DFT results

According to DFT-r2SCAN, monoclinic Be2PH in Pm has a bandgap pressure coefficient α_P of -38.5 meV/GPa, a calculated hydrostatic deformation potential of the gap (dE_g/dlnV) of 2.84 eV, a calculated a_V (lowest direct gap) of 3.37 eV and an incompressibility K of 74.0 GPa. According to r2SCAN+rVV10, cubic LaRhTe in F-43m has a bandgap pressure coefficient α_P of 0.5 meV/GPa, a calculated hydrostatic deformation potential of the gap (dE_g/dlnV) of -0.05 eV and an incompressibility K of 96.7 GPa. At the DFT-r2SCAN level, monoclinic La2MoO6 in P21/c shows a bandgap pressure coefficient α_P of -19.9 meV/GPa, a calculated hydrostatic deformation potential of the gap (dE_g/dlnV) of 1.38 eV, a calculated a_V (lowest direct gap) of 0.39 eV and an incompressibility K of 69.4 GPa. According to r2SCAN+U, monoclinic Co3(PO4)2·H2O in P21/c has a bandgap pressure coefficient α_P of -47.0 meV/GPa, a calculated hydrostatic deformation potential of the gap (dE_g/dlnV) of 3.36 eV, a calculated a_V (lowest direct gap) of 3.61 eV, a logarithmic volume derivative of the magnetic moment of 0.06 and an incompressibility K of 71.4 GPa. At the DFT-r2SCAN level, tetragonal Sr4CuZnW2O12 in P4/m shows a bandgap pressure coefficient α_P of -11.0 meV/GPa, a calculated hydrostatic deformation potential of the gap (dE_g/dlnV) of 1.63 eV, a logarithmic volume derivative of the magnetic moment of 0.03 and an incompressibility K of 147 GPa. According to r2SCAN+rVV10, TlNdTe2 in R-3m (remark: 4f levels left out) has a bandgap pressure coefficient α_P of -157 meV/GPa, a calculated hydrostatic deformation potential of the gap (dE_g/dlnV) of 5.36 eV, a calculated a_V (lowest direct gap) of 3.55 eV and an incompressibility K of 34.1 GPa. At the r2SCAN+U level, orthorhombic HoCoO3 in Pnma (remark: 4f levels left out) shows a bandgap pressure coefficient α_P of 5.1 meV/GPa, a calculated hydrostatic deformation potential of the gap (dE_g/dlnV) of -1.14 eV, a calculated a_V (lowest direct gap) of -0.72 eV and an incompressibility K of 227 GPa. According to r2SCAN+rVV10, Ba2ZrTe4 in P21/m has a bandgap pressure coefficient α_P of -119 meV/GPa, a calculated hydrostatic deformation potential of the gap (dE_g/dlnV) of 2.85 eV, a calculated a_V (lowest direct gap) of 2.85 eV and an incompressibility K of 24.0 GPa. At the DFT-r2SCAN level, Cu4ZnFeGe2S8 in Amm2 shows a bandgap pressure coefficient α_P of -5.2 meV/GPa, a calculated hydrostatic deformation potential of the gap (dE_g/dlnV) of 0.44 eV, a logarithmic volume derivative of the magnetic moment of 0.14 and an incompressibility K of 83.1 GPa. According to DFT-r2SCAN, trigonal BiZrNbO6 in P-31c has a bandgap pressure coefficient α_P of -30.2 meV/GPa, a calculated hydrostatic deformation potential of the gap (dE_g/dlnV) of 4.07 eV, a calculated a_V (lowest direct gap) of 3.17 eV and an incompressibility K of 135 GPa. At the DFT-r2SCAN level, orthorhombic BaSrYSbO6 in P222 shows a bandgap pressure coefficient α_P of 70.3 meV/GPa, a calculated hydrostatic deformation potential of the gap (dE_g/dlnV) of -10.1 eV, a calculated a_V (lowest direct gap) of -10.1 eV and an incompressibility K of 144 GPa. According to r2SCAN+rVV10, K2CuP3S9 in P21/c has a bandgap pressure coefficient α_P of -84.6 meV/GPa, a calculated hydrostatic deformation potential of the gap (dE_g/dlnV) of 1.49 eV, a calculated a_V (lowest direct gap) of 1.48 eV and an incompressibility K of 17.7 GPa. At the DFT-r2SCAN level, tetragonal AgSb2F11 in I4/mcm shows a bandgap pressure coefficient α_P of -172 meV/GPa, a calculated hydrostatic deformation potential of the gap (dE_g/dlnV) of 5.03 eV, a calculated a_V (lowest direct gap) of 4.64 eV and an incompressibility K of 29.2 GPa. According to r2SCAN+rVV10, rhombohedral C12H28Br12Cu6N4Pb in R-3 has a bandgap pressure coefficient α_P of 26.3 meV/GPa, a calculated hydrostatic deformation potential of the gap (dE_g/dlnV) of -0.61 eV, a calculated a_V (lowest direct gap) of -0.73 eV and an incompressibility K of 23.1 GPa. According to r2SCAN+U+rVV10, NH4MnPO4·H2O in Pmn21 has a bandgap pressure coefficient α_P of 44.2 meV/GPa, a calculated hydrostatic deformation potential of the gap (dE_g/dlnV) of -2.35 eV, a calculated a_V (lowest direct gap) of -2.48 eV, a logarithmic volume derivative of the magnetic moment of 0.03 and an incompressibility K of 53.1 GPa. According to r2SCAN+U, columbite-type MnTa2O6 has a bandgap pressure coefficient α_P of -42.9 meV/GPa, a calculated hydrostatic deformation potential of the gap (dE_g/dlnV) of 6.52 eV, a calculated a_V (lowest direct gap) of 6.69 eV, a logarithmic volume derivative of the magnetic moment of 0.12 and an incompressibility K of 152 GPa. According to DFT-r2SCAN, rhombohedral K7Nb(SO4)6 in R-3 has a bandgap pressure coefficient α_P of -17.0 meV/GPa, a calculated hydrostatic deformation potential of the gap (dE_g/dlnV) of 0.45 eV, a calculated a_V (lowest direct gap) of 0.46 eV and an incompressibility K of 26.7 GPa. According to DFT-r2SCAN, monoclinic KYbSiS4 in P21 has a bandgap pressure coefficient α_P of -35.7 meV/GPa, a calculated hydrostatic deformation potential of the gap (dE_g/dlnV) of 0.90 eV, a calculated a_V (lowest direct gap) of 0.85 eV, a logarithmic volume derivative of the magnetic moment of 0.04 and an incompressibility K of 25.2 GPa. According to r2SCAN+U, tetragonal SmCrO4 in I4122 (remark: 4f levels left out; 4f moments left out) has a bandgap pressure coefficient α_P of 2.6 meV/GPa, a calculated hydrostatic deformation potential of the gap (dE_g/dlnV) of -0.33 eV, a calculated a_V (lowest direct gap) of 0.24 eV, a logarithmic volume derivative of the magnetic moment of 0.36 and an incompressibility K of 130 GPa. At the r2SCAN+rVV10 level, monoclinic CsAuPSe2S in C2/m shows a bandgap pressure coefficient α_P of -79.5 meV/GPa, a calculated hydrostatic deformation potential of the gap (dE_g/dlnV) of 1.33 eV, a calculated a_V (lowest direct gap) of 0.76 eV and an incompressibility K of 16.8 GPa. According to r2SCAN+U, monoclinic Cu3Fe2(SeO3)6 in P21/c has a bandgap pressure coefficient α_P of 11.4 meV/GPa, a calculated hydrostatic deformation potential of the gap (dE_g/dlnV) of -0.61 eV, a calculated a_V (lowest direct gap) of -0.64 eV, a logarithmic volume derivative of the magnetic moment of 0.04 and an incompressibility K of 53.0 GPa. According to r2SCAN+U, rhombohedral BaMn(SO4)2 in R-3 has a bandgap pressure coefficient α_P of 33.1 meV/GPa, a calculated hydrostatic deformation potential of the gap (dE_g/dlnV) of -1.86 eV, a calculated a_V (lowest direct gap) of -2.11 eV, a logarithmic volume derivative of the magnetic moment of 0.00 and an incompressibility K of 56.2 GPa. According to DFT-r2SCAN, Ba4YSbO8 in Cmmm has a bandgap pressure coefficient α_P of -11.6 meV/GPa, a calculated hydrostatic deformation potential of the gap (dE_g/dlnV) of 1.24 eV, a calculated a_V (lowest direct gap) of 1.40 eV and an incompressibility K of 107 GPa. At the DFT-r2SCAN level, monoclinic Ca2MgWO6 in C2/m shows a bandgap pressure coefficient α_P of 12.0 meV/GPa, a calculated hydrostatic deformation potential of the gap (dE_g/dlnV) of -1.78 eV, a calculated a_V (lowest direct gap) of -1.78 eV and an incompressibility K of 148 GPa.